First-principles data

Crystal, Space group, Case, Theory, Remark, Result
SrCd2O3, "P-3m1, trigonal", -, DFT (r2SCAN), without LO-TO splitting, highest zone-center phonon frequency 462 cm⁻¹
SrZn3Ag2, P6/mmm, on the lattice of SrAu3Ag2, DFT-PBEsol, -, "density of states within about 0.2 eV of the Fermi level 0.475 states/eV per atom; Drude plasma energy (mean over directions) 6.326 eV; Drude plasma energy (in the basal plane) 6.020 eV; Drude plasma energy (along c) 6.897 eV; resistivity times mean free path, ρλ (mean over directions) 11.40 10⁻¹⁶ Ω m²; resistivity times mean free path, ρλ (in the basal plane) 12.01 10⁻¹⁶ Ω m²"
Sr3Cr2O6, "I4/mmm, tetragonal", -, BEEF-vdW, -, net magnetic moment 0.55 μB per atom
Rb2CdF2Br2, I4/mmm, -, SevenNet-0 (machine-learned potential), -, bulk modulus 17 GPa
ScTaP2, "R-3m, rhombohedral", -, PET-OMAD-S (machine-learned potential), without LO-TO splitting, highest zone-center phonon frequency 379 cm⁻¹
RhIn2, "Cmc2_1, orthorhombic", uniaxial [001] strain of +1.5%, MACE-MPA-0 (machine-learned potential), -, lowest optical phonon at the zone centre (negative if imaginary) 33.94 cm⁻¹
SnS2, "R-3m, rhombohedral", uniaxial [1-100] strain of +4.5%, HSE06+D3(BJ), -, volume 22.2 Å³ per atom
Ti3MoCu2, "P-3m1, trigonal", -, DFT-PBEsol, without LO-TO splitting, highest zone-center phonon frequency 250 cm⁻¹
AlInGaBAs4, "Pm, monoclinic", pressure: 3 GPa, hybrid DFT (HSE06), without LO-TO splitting, highest zone-center phonon frequency 606 cm⁻¹
Sc3Ru2Au, "P4/mmm, tetragonal", -, DFT-PBEsol, -, lowest optical phonon at the zone centre (negative if imaginary) 80.76 cm⁻¹; resistivity from phonons at 300 K (along c) 7.623 μΩ cm; electron-phonon coupling constant λ 0.157; electrons' mean free path at 300 K 19.25 nm
GaAlN2, "P3m1, trigonal", pressure: 12 GPa, DFT-PBEsol, -, volume 10.3 Å³ per atom
MgZn2Ge3As6, C2, -, DFT (r2SCAN), -, lattice constant a 12.91 Å; lattice constant b 5.662 Å; lattice constant c 8.104 Å; density 4.899 g/cm³; mean distance to the nearest neighbour 2.450 Å; β of the conventional cell 109.7 °